Simulation summary

We ran LAK with a full core hole on r²SCAN geometries on an O atom (neighbours Ga at 1.78 Å (which has 5 O), Ga at 1.78 Å (4 O); 3.88 Å from the defect) at an O vacancy (charge 0; the missing O was bonded to 2 In and 2 Ga; nearest metals Ga at 1.0 Å, Ga at 2.2 Å, In at 2.2 Å, In at 2.8 Å and Ga at 3.2 Å) in a-InGaO (In:Ga = 1:5) (broadened by 1 eV, energy scale aligned to the experimental peak of ZnO) (remark: not checked against measurements; a learned potential made the glass) and found that its peak cross-section of the O K-edge absorption (1st of 3 peaks) is 0.89 Mb, its peak cross-section of the O K-edge absorption (2nd of 3 peaks) is 0.89 Mb and its peak cross-section of the O K-edge absorption (3rd of 3 peaks) is 0.41 Mb. We ran r²SCAN on Ni-doped Σ13 (510)[001] symmetric tilt grain boundary in bcc Mo (solute swapped for a Mo atom 1.6 Å from the plane of the boundary, one per 0.76 nm² of boundary area) (remark: this method missed its lab check) and found that its segregation energy from a substitutional site in bulk Mo (negative if bound) is -0.15 eV. We ran PBEsol + Landauer transport on Ti at the Σ5 (001) twist grain boundary in fcc Ir (substituting for Ir, 1.35 solute atoms per nm²) (remark: the same calculation in r2SCAN missed its lab check on pure metals' clean boundaries; may not be converged) and found that its specific resistance added to the clean boundary's is 0.073 fΩ m², its specific resistance is 0.673 fΩ m², its mean electron reflection probability is 57.9 % and its Landauer conductance per area is 0.8597 ×10¹⁵ S/m². We ran r²SCAN with semicore states on a Zn atom (bonded to 4 O at 1.94 to 2.03 Å) in a-InZnO (In:Zn = 1:2) (defect-free, melt-quenched sample 6) (remark: such values missed their lab check; a learned potential made the glass) and found that its quadrupole coupling C_Q of ⁶⁷Zn is 16.3 MHz. We ran PBEsol ΔSCF on r²SCAN+rVV10 geometries on a C atom (bonded to O and 2 C, and to P of the surface) of intact adsorbed hexafluoroacetylacetone (enol) on clean (110) surface of InP (adsorbed at an areal density of 0.68/nm²) (remark: not checked against measurements) and found that its core-level C 1s binding-energy shift (relative to C bonded to O and 2 C in gaseous Hhfac, 1.31, 1.36 and 1.52 Å from its heavy neighbours) is -2.47 eV. When a nearest-neighbor Cl_O–Li_Ga pair in beta-gallia (space group C2/m) (charge 0, spin 1/2, on the Ga site with 4 O at a mean 1.84 Å and the O site with 3 Ga at a mean 1.91 Å, about C1 symmetry, nucleus: Li with 3 O at 1.78 to 1.88 Å and 1 Cl at 2.27 Å, part of the defect, 1.88 Å from the atom with the most spin) is calculated with DD-PBE0 on HSE06 geometries, the isotropic ⁷Li hyperfine coupling a is -3.66 MHz, the axial ⁷Li hyperfine coupling b (A∥ = a + 2b) is 3.01 MHz and the net spin on the atom (in its Voronoi cell) is -0.005 electrons. When a C atom (bonded to O and 3 C) of intact adsorbed tBuOH on bare Rh(111) (coverage 1.01 per nm²) is calculated with r²SCAN+rVV10, the bond length C-O is 1.47 Å, the shortest bond length C-C is 1.51 Å, the longest bond length C-C is 1.52 Å and the height above the adsorbate-free surface's top heavy atom is 3.4 Å. When P on Si's site in Si2N2O (space group Cmc21) (net spin 0 μB at charge +1 and 1 μB at charge 0) is calculated with DD-r²SCAN (remark: one charge is never the lowest (negative U); the carrier changes its orbital on the way; from an extrapolated curve; such barriers missed their lab check, and real ones can be far lower), the classical capture barrier from the configuration-coordinate curves (electron capture at charge +1) is 0.08 eV, the Marcus capture barrier (electron capture at charge +1) is 0.09 eV and the Marcus capture barrier (hole capture at charge 0) is 1.16 eV. We ran HSE06 on r²SCAN geometries on an In atom (bonded to 5 O; 3.89 Å from the defect) at interstitial H (charge +1; as a hydroxyl; nearest metals Ga at 2.3 Å, Ga at 2.4 Å, Ga at 2.7 Å, Ga at 2.8 Å and In at 2.9 Å) in a-InGaO (In:Ga = 1:1) (remark: such values missed their lab check, which had only other elements; a learned potential made the glass) and found that its quadrupole coupling C_Q of ¹¹⁵In is 278 MHz. When one impact of a neutral 25 eV Ar atom on clean W(110) dosed with 7.1 Cl atoms per nm² (normal incidence, impact parameter 1.48 Å to Cl (1.9 Å above the top) and 0.57 Å to W (at the top), slab at 0 K) is calculated with r²SCAN molecular dynamics (remark: one trajectory, not a mean), the greatest depth of the Ar (below the host's highest atom, negative above it) is -1.40 Å, the closest approach of the projectile to any Cl atom is 1.93 Å, the closest approach of the projectile to any W atom is 1.87 Å, the greatest recoil energy of any of the slab's W atoms is 2.47 eV and the greatest recoil energy of any of the slab's Cl atoms is 5.05 eV. When monolayer SnSe2 on a polar monolayer of α-In2Se3-type Ga2Se3 (1×1 on 1×1 cells, the polar layer strained to fit, as the polar layer's dipole switches from away from SnSe2 to toward it) is calculated with rev-vdW-DF2 (remark: not checked against measurements; rough, as the gap is nearly or fully closed), the change in the electrostatic potential step (vacuum above minus below) is 1.861 V. We ran G0W0@ωB97X-D3(BJ)//ωB97X-D3(BJ) on gaseous CdO (name: cadmium monoxide) (remark: spin-contaminated) and found that its binding energy of occupied level 1 (counted from the highest, with levels of like energy grouped) is 8.4 eV. We ran r²SCAN on HSE06 geometries on Fe on La's site in hexagonal La2O3 (space group P-3m1) (charge +1, spin 3, about Cs symmetry, nucleus: La with 7 O at 2.31 to 2.68 Å, 5.97 Å from the atom with the most spin) and found that its net spin on the atom (in its Voronoi cell) is 0.011 electrons. When rutile SnO2(110), initially clean, with 1.6 adsorbed H per nm² (surface area of 1.29 nm² per cell) is calculated with r²SCAN+rVV10 (remark: electrons probably enter the slab's conduction band, so it's sensitive to the cell and method; sensitive to the slab's thickness), the mean Bader charge (added H bonded to 1 O) is 0.61 e and the mean H-O bond length (added H bonded to 1 O) is 0.962 Å. We ran PBE0-D3(BJ)/SMD//B3LYP-D4 on F⁻-induced Si–O bond scission in the SiO2 model cluster Si(OSiH3)(OH)2-OSiH3 in water (no further explicit solvent waters, etchant at 1 M, associative pathway) (remark: this method missed its lab check; with so few waters the separated reactants lie too high, so the etchant seems too reactive) and found that its Gibbs energy of the reactant complex relative to the separated reactants (25 °C) is -44.6 kJ/mol, its Gibbs energy of the first transition state relative to the separated reactants (Si-F forms, 25 °C) is -20.6 kJ/mol, its Gibbs energy of the intermediate relative to the separated reactants (adduct, 25 °C) is -47.9 kJ/mol, its Gibbs energy of the second transition state relative to the separated reactants (Si-O breaks, 25 °C) is -6.9 kJ/mol and its Gibbs energy of the product complex relative to the separated reactants (25 °C) is -36.6 kJ/mol. When a single Sb adatom on monolayer 1T-PtS2 is calculated with GGA-PBEsol (remark: not checked against measurements; functionals disagree on its spin), the adsorption energy from the free atom (negative if bound) is -0.944 eV. When C2H5* → C2H4* + H* on Al/Cu-terminated θ-CuAl2(101) is calculated with r²SCAN+rVV10//rev-vdW-DF2 (remark: the same calculation in rev-vdW-DF2 missed its lab check), the activation barrier from the adsorbed reactant is 1.48 eV. We ran HSE06-D3(BJ)//r²SCAN+rVV10 on the etch step CH2F2(g) → CH2F (on 1 O and 1 Y) + F (on 3 Y) (CH2F2 breaking its C-F bond) on bare bixbyite Y2O3(111) (1.94 nm² cell) (remark: not checked against measurements) and found that its activation barrier (from the adsorbed state) is 1.84 eV, its transition-state energy (relative to the separated reactants) is 1.05 eV and its reverse barrier is 4.28 eV. When H_i near the a-La2O3/a-SiO2 interface (1.8 Å from interface 2 in a-La2O3, bonded to 1 O for q = +1 and to 3 La for q = -1, E_F at the VBM of a-La2O3, relative to H2 molecules) is calculated with HISS (remark: one site in one model; not checked against measurements), the formation energy (charge -1) is 3.39 eV. We ran HSE06 (relaxed in HSE06) on one Cl atom replacing one O atom in amorphous In-Zn oxide (In:Zn atomic ratio 1:3) (averaged over sites) (remark: a learned potential made the glass; not checked against measurements; some of the neutral vacancies are shallow in r2SCAN, and may ionise in a larger cell) and found that its Fermi level, counted upwards from the conduction band minimum, at which the ion takes two electrons and parts into a neutral O vacancy and a distant ion (charge +1) is 0.78 eV. When an ordered monolayer of the aminosilane C12H29NSi (O-H* + R-SiMe2(NMe2) → O-SiMe2R* + HNMe2, R = octyl) on 4H-SiC(0001) with one OH on every top-layer Si atom (2.04 molecules per square nanometre, with 1 in the computational cell) is calculated with optB88-vdW on rev-vdW-DF2 geometries (remark: this kind of calculation missed its lab check; on the hexagonally stacked one of this polytype's two terraces; such changes were mostly too negative; the uncoated slab has two close forms, which differ in work function), the change in work function on coating (the step in the vacuum level, with no band bending) is 0.05 eV. We ran HSE on Re_Al in Al3InP4 (space group P-43m) (atomically ordered alloy) and found that its lowest stable charge is -1 e. We ran HSE06 (relaxed in HSE06) on interstitial H in non-crystalline In-W oxide of metal ratio In:W = 5:1 (165-atom model no. 1, E_F = E_CBM, chemical potential from ½H2) (remark: a learned potential made the glass; not checked against measurements) and found that its formation energy at the most stable site (charge +1) is -0.96 eV and its formation energy at the most stable site (charge -1, counting only the hydride at -1) is 0.35 eV. We ran r²SCAN+rVV10 on the reaction O-H* + O-B(OH)2* → (O)2B(OH)* + H2O (condensation; following O-H* + BCl3 → O-BCl2* + HCl and then O-BCl2* + H2O → O-BCl(OH)* + HCl and then O-BCl(OH)* + H2O → O-B(OH)2* + HCl; the grafted B is bonded to one O of the surface) on amorphous SiO2 with 4.1 OH per nm² (1.45 nm² cell) (remark: one patch of a glass that a learned potential made) and found that its H-O distance at the transition state (a bond that the reaction forms) is 1.28 Å, its B-O distance at the transition state (a bond that the reaction forms) is 1.60 Å, its O-H distance at the transition state (a bond that the reaction breaks) is 1.17 Å, its B-O distance at the transition state (a bond that the reaction breaks) is 1.52 Å and its lower bound on the transition state's imaginary frequency is 1229 cm-1. When titanium atom replacing sulfur in a free-standing 1T-HfS2 monolayer is calculated with rev-vdW-DF2 (remark: such values missed their lab check), the transition level above valence band (+2/+1) is 0.42 eV, the transition level below conduction band (+2/+1) is 0.80 eV and the transition level relative to the vacuum level (+2/+1) is -6.10 eV. We ran TASK on an H atom in an interstitial position near the boundary between orthorhombic HfO2(100) and amorphous SiO2 (host a-SiO2, depth from interface 1: 0.7 Å, bonded neighbors: 1 O at q = +1, 1 Si at q = -1) (remark: one site in one model; the same calculation in HSE06 missed its lab check) and found that its effective correlation energy U (charge 0) is -6.66 eV. We ran detailed balance with unit sticking on r²SCAN+rVV10//rev-vdW-DF2 on the SiCl3F–TiSi2(131) adsorption system (Strukturbericht C54 substrate, Si/Ti termination, Miller indices in the a < b < c setting) (remark: the same calculation in rev-vdW-DF2 missed its lab check on binding energies) and found that its log10 of the desorption rate constant in s⁻¹ (200 °C) is 8.5, its log10 of the desorption rate constant in s⁻¹ (300 °C) is 9.8 and its log10 of the desorption rate constant in s⁻¹ (400 °C) is 10.7. When an In atom (with a share of the trapped electrons; neighbours O at 2.04, 2.13, 2.16 and 2.38 Å; nearest metal In at 2.83 Å; 2.45 Å from the defect) at interstitial H (charge -1; as a hydroxyl; nearest metals In at 2.4 Å, Zn at 2.5 Å, In at 2.7 Å, In at 2.9 Å and In at 2.9 Å) in amorphous In-Zn oxide (In:Zn = 5:1) is calculated with r²SCAN (remark: not checked against measurements; a learned potential made the glass; it may ionize in a larger cell; metals trap two of the electrons, and in HSE06 such forms are almost never as stable as charge +1; without the cell's charged background, about 0.2 eV higher per unit of positive charge; with the core hole its sign may differ), the initial-state In 1s binding-energy shift (relative to its element's mean in the defect-free film) is 0.08 eV and the initial-state In 1s binding-energy shift (relative to the same atom without the defect) is 0.14 eV. We ran r²SCAN+rVV10 on a single P atom adsorbed on clean InAs(110) (remark: this method missed its lab check on barriers; a lower route may have been missed; the adatom is metastable, as it's lower once it enters or rearranges the surface; it may sink or react before it hops; probably depends on the cell's size) and found that its hopping diffusion barrier in the easiest direction is 1.076 eV. We ran ωB97M-V/SMD//B3LYP-D4 on Si-Si bond breaking in SiF2-Si by F⁻/NH4⁺ in water, edge site, ten-atom Si cage with H termination, (100)-face cluster model (associative route in 1 M pre-associated etchant with 3 extra explicit solvent waters) (remark: this method missed its lab check) and found that its Gibbs energy barrier at 25 °C (largest rise from the reactants or any minimum reached first) is 48.6 kJ/mol and its log10 of the Eyring rate per bond in s⁻¹ (25 °C, 1 mol/L of preassociated etchant) is 4.3. When Ga on Al's site next to a vacancy of Al in α-Al2O3 (space group R-3c) (charge 0, spin 3/2, about C1 symmetry, nucleus: O with 3 Al at 1.86 to 1.93 Å, 3.28 Å from the atom with the most spin) is calculated with r²SCAN on HSE06 geometries (remark: a state with opposed spins is lower; the ground state is unsure; in a test radical the isotropic part was over 25% off the all-electron value), the isotropic ¹⁷O hyperfine coupling a is -29.6 MHz and the axial ¹⁷O hyperfine coupling b (A∥ = a + 2b) is -36.6 MHz. When V_O near the SiO2/Si0.5Ge0.5(001) interface, Si0.5Ge0.5 strained to Si (0.9 Å into the Si0.5Ge0.5 from interface 1, total charge 0, reaction: Si-Si + HF → Si-F + H-Si) is calculated with RPBE (remark: one path at one site in one model; not checked against measurements), the energy of the transition state relative to the neutral site alone and HF in the gas is 1.26 eV and the energy of the final state relative to the neutral site alone and HF in the gas is -0.78 eV.